Calculated properties

When a Ga atom (bonded to 5 O at 1.85 to 2.07 Å) (the higher in coupling of 2 such) in amorphous Ga-Zn oxide (Ga:Zn = 5:1) (defect-free, quenched sample 6) is calculated with LAK on r2SCAN geometries (remark: such values missed their lab check; a learned potential made the glass; the sign means little, as η is near 1), the quadrupole coupling C_Q of ⁷¹Ga is 7.7 MHz.